Calculated properties

Li5Mg2B3N6 [P3m1] | DFT-HSE06 | calculated band gap: 3.4 eV
Be(OH)2 [C2] | r2SCAN+rVV10 | calculated band gap: 5.8 eV